Calculations on the (100) surface of NaAlSe2 [I4/mcm] (7.5 Å film) with r2SCAN meta-GGA yield an ionization potential (IP) of 6.46 eV.